First-principles data

Crystal & Space group & Method & Remark & Specific surface energy [J m-2] \\
\hline
B3Ba3ClO9Pb2 (010) & No. 20 & r2SCAN+rVV10 & perhaps lowered by a distortion & 0.78 \\